DFT results

GGA-PBEsol run on hydroxyl-terminated monoclinic HfO₂(1̄11) with 2.3 terminal and 2.3 bridged OH per nm², band of the Hf-O stretch of OH bonded to Hf (one mode per cell) at the reacting site before the step O-H* + SiH3(NSi2H6) → O-SiH3* + disilazane, A_cell = 1.3 nm² (remark: not checked against measurements; less sure, as it couples to atoms that were held) finished: integrated IR absorption intensity per cell, polarised along the surface normal = 22 km/mol
LAK on r2SCAN geometries run on amorphous In-Ga-Zn-O (In:Ga:Zn = 1:1:2), Zn atom (bonded to 3 O at 1.87 to 1.99 Å), pristine, quenched model 7 (remark: such values missed their lab check; a learned potential made the glass) finished: ⁶⁷Zn quadrupolar coupling constant C_Q = 50.4 MHz